Crystal	System	Method	Remark	Isotropic hyperfine coupling constant of ¹⁷⁷Hf [MHz]	¹⁷⁷Hf anisotropic hyperfine parameter b (A∥ = a + 2b) [MHz]
baddeleyite-type HfO2	H–C complex (H_i–C_O), charge 0, spin 1/2, on the O site with 3 Hf at a mean 2.08 Å, about C1 symmetry, nucleus: Hf with 6 O at 2.03 to 2.27 Å and 1 C at 2.30 Å, 2.3 Å from the atom with the most spin	PBEsol on HSE06 geometries	this charge is never the stable one; the isotropic part lacks core polarization	50.6	5.73